Calculated properties

[GGA-PBEsol] greenockite (cadmium sulfide), (10-10) surface, 10.7 Å thick film: CBM depth below vacuum = 4.50 eV [experimental value: CdS (P63mc): electron affinity = 4.5 eV (approximate value)]
[rev-vdW-DF2] SnGeO2 in P4/nmm, neutral O vacancy (next to 4 Sn), 32-atom cell: mean outward NN displacement Δr around the defect = -0.065 angstrom, displacement d_max of the most displaced host atom = 0.091 angstrom
[GGA-PBEsol] RuIr in P4/mmm, (110) surface, 7.6 Å film: work function φ = 5.35 eV
[HSE] orthorhombic HfSnO4 in No. 65, (010) surface, 13.8 Å thick film: calculated direct gap E_g,dir = 3.390 eV